Q: What does PBEsol give for rhombohedral BaCu₂Al(10-10) (R-3m) (film 3.7 angstroms in thickness)?
A: The surface formation energy is 1.1 J m⁻².

Q: What does WC give for rhombohedral Ti₃Mo₂(0001) (R-3m) (film 9.1 angstroms in thickness) (remark: doubtful: it includes the strain energy of another functional's geometry)?
A: The surface formation energy is 2.6 J m⁻².

Q: What does PBEsol give for tetragonal Co₃PdNi₃(100) (I4mm) (film 5.0 angstroms in thickness)?
A: The surface formation energy is 2.4 J m⁻².

Task: estimate the HSE12s result for tetragonal CaNiSi₃(100) (I4mm) (film 8.1 angstroms in thickness) (remark: doubtful: it includes the strain energy of another functional's geometry).
Answer: surface formation energy 1.0 J m⁻²

Task: estimate the HISS result for the (001) surface of tetragonal LaVO₄ (lanthanum vanadate) (I4₁/a) (film 8.9 angstroms in thickness) (remark: doubtful: it includes the strain energy of another functional's geometry).
Answer: surface formation energy 0.7 J m⁻²

Task: estimate the HSE06 result for the (100) surface of BaNb2O6 (Pbam) (12.1 Å film).
Answer: surface formation energy 0.7 J m⁻²

Q: What does MACE-MPA-0 (machine-learned potential) give for the (101) surface of La2Sb (P4/nmm) (16.4 Å film)?
A: The surface formation energy is 0.8 J m⁻².

Q: What does PBEsol give for cubic Sc₂RhZn(110) (Fm-3m) (film 11.5 angstroms in thickness)?
A: The surface formation energy is 1.4 J m⁻².

Task: estimate the PET-MAD-S 1.6+D3(BJ) (machine-learned potential) result for monoclinic Hg₂Zn₃S₄Se(010) (Cm) (film 5.9 angstroms in thickness).
Answer: surface formation energy 0.5 J m⁻²

Q: What does HSE06 give for rhombohedral ScPd₄Ga₂Al(10-10) (R-3m) (film 5.1 angstroms in thickness) (remark: doubtful: it includes the strain energy of another functional's geometry)?
A: The surface formation energy is 1.3 J m⁻².

Task: estimate the LDA result for orthorhombic CaPtAs(110) (Pmc2₁) (film 11.7 angstroms in thickness) (remark: doubtful: it includes the strain energy of another functional's geometry).
Answer: surface formation energy 1.3 J m⁻²

Q: What does MS-B86bl give for tetragonal Ru₂AlSi(110) (P4/mmm) (film 6.2 angstroms in thickness) (remark: doubtful: it includes the strain energy of another functional's geometry)?
A: The surface formation energy is 2.3 J m⁻².

Q: What does rMS-RPBEl give for hexagonal YAlSi(10-10) (P-62m) (film 6.0 angstroms in thickness) (remark: doubtful: it includes the strain energy of another functional's geometry)?
A: The surface formation energy is 1.1 J m⁻².

Q: What does PBEsol+U+SOC give for zircon-type holmium orthovanadate(100) (film 7.1 angstroms in thickness) (remark: doubtful: it includes the strain energy of another functional's geometry)?
A: The surface formation energy is 0.5 J m⁻².

Task: estimate the HSE06 result for orthorhombic NbW₃Mo(010) (Fmm2) (film 4.5 angstroms in thickness) (remark: doubtful: it includes the strain energy of another functional's geometry).
Answer: surface formation energy 3.3 J m⁻²

Q: What does EAM (force field) give for cubic NiCuAl₂(110) (Fm-3m) (film 6.2 angstroms in thickness)?
A: The surface formation energy is 1.3 J m⁻².

Q: What does optPBE-vdW give for the (110) surface of Ti3FeN (Cmcm) (5.7 Å film) (remark: doubtful: it includes the strain energy of another functional's geometry)?
A: The surface formation energy is 2.3 J m⁻².

Q: What does PBEsol give for trigonal ordered AlP₀.₂₅As₀.₇₅(11-20) (P3m1) (film 7.9 angstroms in thickness)?
A: The surface formation energy is 0.8 J m⁻².

Task: estimate the HISS+SOC result for tetragonal Cs₂CdGeTe₄(100) (I-42m) (film 4.5 angstroms in thickness) (remark: doubtful: it includes the strain energy of another functional's geometry).
Answer: surface formation energy 0.2 J m⁻²

Task: estimate the HSE06 result for the (11-20) surface of MgZr2N (R3m) (9.8 Å film) (remark: doubtful: it includes the strain energy of another functional's geometry).
Answer: surface formation energy 1.7 J m⁻²

Task: estimate the HSE06 result for hexagonal MgYAl(10-10) (P6₃/mmc) (film 4.4 angstroms in thickness) (remark: doubtful: it includes the strain energy of another functional's geometry).
Answer: surface formation energy 1.4 J m⁻²

Task: estimate the PBEsol result for trigonal PbSn₂Se₂Te(11-20) (P3m1) (film 8.6 angstroms in thickness).
Answer: surface formation energy 0.3 J m⁻²

Task: estimate the WC result for tetragonal Y₃Zn₂Ga(110) (P4/mmm) (film 7.5 angstroms in thickness) (remark: doubtful: it includes the strain energy of another functional's geometry).
Answer: surface formation energy 1.3 J m⁻²

Task: estimate the r2SCAN+SOC result for orthorhombic Ag₂H₂F₅(010) (Immm) (film 9.6 angstroms in thickness) (remark: doubtful: it includes the strain energy of another functional's geometry).
Answer: surface formation energy 0.2 J m⁻²